First-principles data

La$_3$Sb$_2$P (No. 70); r²SCAN+rVV10; DOS at E$_F$ with SOC: 0.09 per eV per atom
Na3CeBr6 (R3); r²SCAN+U; magnetic polarization J: 0.036 T
FeTiHf (No. 74); r2SCAN meta-GGA; DOS at E$_F$: 0.47 per eV per atom
GaPtBa (No. 198); r2SCAN meta-GGA; elastic constant C$_{11}$: 72.1 GPa; elastic constant C$_{12}$: 51.0 GPa; elastic constant C$_{44}$: 13.7 GPa
InNi$_3$ (No. 194); r2SCAN meta-GGA; occupation n_3d per Ni atom: 8.9; mean energy of the filled nickel 3d states measured from the Fermi level: -1.74 eV; occupation n_5s per In atom: 1.3; mean energy of the filled indium 5s states measured from the Fermi level: -6.52 eV; occupation n_5p per In atom: 2.5; mean energy of the filled indium 5p states measured from the Fermi level: -3.78 eV
Mn$_2$Bi$_3$Sb$_3$O$_{14}$ (No. 166); r²SCAN+U shifted to the HSE06 gap; threshold energy for direct absorption of 1 per micrometer: 2.92 eV; calculated offset of the absorption onset above the band gap: 0.25 eV; threshold energy for direct absorption of 10 per micrometer: 4.33 eV; α$_{dir}$(589 nm): 0.00 per μm; maximum theoretical PV efficiency for a 0.5-micrometer-thick absorber (direct absorption only): 4.8 %
Ir4GeSi3 (Pm), 193Ir Mössbauer spectrum; r2SCAN meta-GGA; mean isomer shift δ with respect to metallic iridium: -0.45 mm/s
Ga$_3$Zr$_7$Hf$_3$Sb$_3$ (No. 189); r2SCAN meta-GGA; volume: 21.1 Å³/atom